Calculations on the (100) face of monoclinic indium oxide (In2O3) (C2/m, No. 12) (thickness t = 5.8 Å) with r2SCAN yield a mean NN distance of 2.090 Å, a film thickness (nucleus to nucleus) of 4.276 Å and a min. internuclear distance of 2.039 Å.